r2SCAN gives palladium zinc antimonide (Pd9ZnSb2) [No. 123] an ωp of 2.01 eV, a square root of the mean-square Fermi velocity of 2.92 ×10⁵ m/s, a ρλ of 41.8 ×10⁻¹⁶ Ω m², a minimum plasma frequency of 2.01 eV, a maximum plasma frequency of 2.02 eV and an electrical resistivity times electron mean free path (ρ·λ) for transport along the best axis of 38.6 ×10⁻¹⁶ Ω m². r2SCAN gives the Ba-Au-Zn compound Ba2Au2Zn3 [No. 12] an ωp of 3.65 eV, a square root of the mean-square Fermi velocity of 4.44 ×10⁵ m/s, a ρλ of 18.7 ×10⁻¹⁶ Ω m², a minimum plasma frequency of 2.93 eV, a maximum plasma frequency of 4.42 eV and an electrical resistivity times electron mean free path (ρ·λ) for transport along the best axis of 13.6 ×10⁻¹⁶ Ω m². r2SCAN gives the Sc-Pt-Ga compound ScPt9Ga2 [No. 123] an ωp of 4.00 eV, a square root of the mean-square Fermi velocity of 3.78 ×10⁵ m/s, a ρλ of 12.5 ×10⁻¹⁶ Ω m², a minimum plasma frequency of 3.44 eV, a maximum plasma frequency of 4.25 eV and an electrical resistivity times electron mean free path (ρ·λ) for transport along the best axis of 11.2 ×10⁻¹⁶ Ω m². r2SCAN predicts that BaAg2VSeS3 [No. 1] has an ωp of 0.51 eV, a square root of the mean-square Fermi velocity of 1.75 ×10⁵ m/s, a ρλ of 365 ×10⁻¹⁶ Ω m², a minimum plasma frequency of 0.43 eV, a maximum plasma frequency of 0.56 eV and an electrical resistivity times electron mean free path (ρ·λ) for transport along the best axis of 303 ×10⁻¹⁶ Ω m². r2SCAN predicts that strontium manganese palladium germanide (Sr2MnPd4Ge3) [No. 115] has an ωp of 3.23 eV, a square root of the mean-square Fermi velocity of 4.34 ×10⁵ m/s, a ρλ of 21.6 ×10⁻¹⁶ Ω m², a minimum plasma frequency of 1.79 eV, a maximum plasma frequency of 3.75 eV and an electrical resistivity times electron mean free path (ρ·λ) for transport along the best axis of 16.3 ×10⁻¹⁶ Ω m². r2SCAN predicts that La3Ru2B2N3 [No. 139] has an ωp of 4.14 eV, a square root of the mean-square Fermi velocity of 5.33 ×10⁵ m/s, a ρλ of 16.3 ×10⁻¹⁶ Ω m², a minimum plasma frequency of 1.19 eV, a maximum plasma frequency of 5.00 eV and an electrical resistivity times electron mean free path (ρ·λ) for transport along the best axis of 11.2 ×10⁻¹⁶ Ω m². r2SCAN predicts that BAM (MgAlB14) has an ωp of 2.61 eV, a square root of the mean-square Fermi velocity of 5.27 ×10⁵ m/s, a ρλ of 40.7 ×10⁻¹⁶ Ω m², a minimum plasma frequency of 2.01 eV, a maximum plasma frequency of 3.32 eV and an electrical resistivity times electron mean free path (ρ·λ) for transport along the best axis of 25.7 ×10⁻¹⁶ Ω m². r2SCAN+rVV10 gives SrPtTe [P63/mmc] an ωp of 1.17 eV, a square root of the mean-square Fermi velocity of 6.05 ×10⁵ m/s, a ρλ of 236 ×10⁻¹⁶ Ω m², a minimum plasma frequency of 0.43 eV, a maximum plasma frequency of 1.41 eV and an electrical resistivity times electron mean free path (ρ·λ) for transport along the best axis of 171 ×10⁻¹⁶ Ω m². r2SCAN gives the Nb-Ag compound Nb3Ag [No. 65] an ωp of 5.62 eV, a square root of the mean-square Fermi velocity of 5.75 ×10⁵ m/s, a ρλ of 9.68 ×10⁻¹⁶ Ω m², a minimum plasma frequency of 4.16 eV, a maximum plasma frequency of 6.48 eV and an electrical resistivity times electron mean free path (ρ·λ) for transport along the best axis of 6.74 ×10⁻¹⁶ Ω m². r2SCAN predicts that the Sr-Au-Pb compound Sr2Au2Pb [No. 65] has an ωp of 4.76 eV, a square root of the mean-square Fermi velocity of 7.33 ×10⁵ m/s, a ρλ of 17.0 ×10⁻¹⁶ Ω m², a minimum plasma frequency of 3.90 eV, a maximum plasma frequency of 5.26 eV and an electrical resistivity times electron mean free path (ρ·λ) for transport along the best axis of 12.7 ×10⁻¹⁶ Ω m². r2SCAN predicts that the Fe-Pd compound FePd [No. 51] has an ωp of 6.38 eV, a square root of the mean-square Fermi velocity of 5.93 ×10⁵ m/s, a ρλ of 9.14 ×10⁻¹⁶ Ω m², a minimum plasma frequency of 6.11 eV, a maximum plasma frequency of 6.81 eV and an electrical resistivity times electron mean free path (ρ·λ) for transport along the best axis of 6.72 ×10⁻¹⁶ Ω m². r2SCAN gives the Y-Pt-Sn compound YPt2Sn [No. 63] an ωp of 3.85 eV, a square root of the mean-square Fermi velocity of 6.10 ×10⁵ m/s, a ρλ of 21.4 ×10⁻¹⁶ Ω m², a minimum plasma frequency of 3.01 eV, a maximum plasma frequency of 5.02 eV and an electrical resistivity times electron mean free path (ρ·λ) for transport along the best axis of 13.2 ×10⁻¹⁶ Ω m². r2SCAN predicts that MgVZn6 [P4/mmm] has an ωp of 4.20 eV, a square root of the mean-square Fermi velocity of 5.97 ×10⁵ m/s, a ρλ of 18.0 ×10⁻¹⁶ Ω m², a minimum plasma frequency of 3.02 eV, a maximum plasma frequency of 4.68 eV and an electrical resistivity times electron mean free path (ρ·λ) for transport along the best axis of 15.0 ×10⁻¹⁶ Ω m². r2SCAN predicts that the Mo-Zn-Sn compound MoZnSn4 [No. 140] has an ωp of 2.88 eV, a square root of the mean-square Fermi velocity of 3.35 ×10⁵ m/s, a ρλ of 21.5 ×10⁻¹⁶ Ω m², a minimum plasma frequency of 2.60 eV, a maximum plasma frequency of 3.37 eV and an electrical resistivity times electron mean free path (ρ·λ) for transport along the best axis of 15.8 ×10⁻¹⁶ Ω m². r2SCAN predicts that SrNi2Ga2 [I4/mmm] has an ωp of 5.27 eV, a square root of the mean-square Fermi velocity of 5.39 ×10⁵ m/s, a ρλ of 10.0 ×10⁻¹⁶ Ω m², a minimum plasma frequency of 4.65 eV, a maximum plasma frequency of 5.55 eV and an electrical resistivity times electron mean free path (ρ·λ) for transport along the best axis of 8.54 ×10⁻¹⁶ Ω m². r2SCAN predicts that La4CS3 [No. 13] has an ωp of 3.34 eV, a square root of the mean-square Fermi velocity of 5.21 ×10⁵ m/s, a ρλ of 24.4 ×10⁻¹⁶ Ω m², a minimum plasma frequency of 2.73 eV, a maximum plasma frequency of 3.66 eV and an electrical resistivity times electron mean free path (ρ·λ) for transport along the best axis of 20.7 ×10⁻¹⁶ Ω m². r2SCAN predicts that Hf3Co2IrGa3 [P-62m] has an ωp of 2.52 eV, a square root of the mean-square Fermi velocity of 2.33 ×10⁵ m/s, a ρλ of 21.0 ×10⁻¹⁶ Ω m², a minimum plasma frequency of 2.29 eV, a maximum plasma frequency of 2.94 eV and an electrical resistivity times electron mean free path (ρ·λ) for transport along the best axis of 16.7 ×10⁻¹⁶ Ω m². r2SCAN gives ordered Ta0.8Nb0.2Mo [No. 123] an ωp of 7.75 eV, a square root of the mean-square Fermi velocity of 8.33 ×10⁵ m/s, a ρλ of 7.18 ×10⁻¹⁶ Ω m², a minimum plasma frequency of 7.36 eV, a maximum plasma frequency of 7.94 eV and an electrical resistivity times electron mean free path (ρ·λ) for transport along the best axis of 6.83 ×10⁻¹⁶ Ω m². r2SCAN gives the La-Cu-Zn compound LaCuZn [No. 51] an ωp of 4.16 eV, a square root of the mean-square Fermi velocity of 4.36 ×10⁵ m/s, a ρλ of 13.7 ×10⁻¹⁶ Ω m², a minimum plasma frequency of 3.83 eV, a maximum plasma frequency of 4.74 eV and an electrical resistivity times electron mean free path (ρ·λ) for transport along the best axis of 10.8 ×10⁻¹⁶ Ω m². r2SCAN gives hafnium tantalum nickel phosphide (HfTaNiP) [No. 11] an ωp of 3.86 eV, a square root of the mean-square Fermi velocity of 3.64 ×10⁵ m/s, a ρλ of 13.0 ×10⁻¹⁶ Ω m², a minimum plasma frequency of 2.65 eV, a maximum plasma frequency of 5.28 eV and an electrical resistivity times electron mean free path (ρ·λ) for transport along the best axis of 7.01 ×10⁻¹⁶ Ω m². r2SCAN predicts that palladium gallium antimonide (Pd3GaSb) [No. 11] has an ωp of 4.62 eV, a square root of the mean-square Fermi velocity of 6.82 ×10⁵ m/s, a ρλ of 16.6 ×10⁻¹⁶ Ω m², a minimum plasma frequency of 3.70 eV, a maximum plasma frequency of 5.19 eV and an electrical resistivity times electron mean free path (ρ·λ) for transport along the best axis of 13.3 ×10⁻¹⁶ Ω m². r2SCAN predicts that cobalt iron sulfide (Co8FeS8) [No. 225] has an ωp of 2.24 eV, a square root of the mean-square Fermi velocity of 2.77 ×10⁵ m/s, a ρλ of 28.0 ×10⁻¹⁶ Ω m² and a spin polarization of the current of -14 %. r2SCAN gives La7CoAu2 [C2/c] an ωp of 1.67 eV, a square root of the mean-square Fermi velocity of 1.77 ×10⁵ m/s, a ρλ of 34.1 ×10⁻¹⁶ Ω m², a minimum plasma frequency of 1.50 eV, a maximum plasma frequency of 1.85 eV and an electrical resistivity times electron mean free path (ρ·λ) for transport along the best axis of 29.8 ×10⁻¹⁶ Ω m². r2SCAN predicts that the Co-Ru compound CoRu7 [No. 187] has an ωp of 4.81 eV, a square root of the mean-square Fermi velocity of 3.43 ×10⁵ m/s, a ρλ of 7.87 ×10⁻¹⁶ Ω m², a minimum plasma frequency of 4.75 eV, a maximum plasma frequency of 4.94 eV and an electrical resistivity times electron mean free path (ρ·λ) for transport along the best axis of 7.01 ×10⁻¹⁶ Ω m².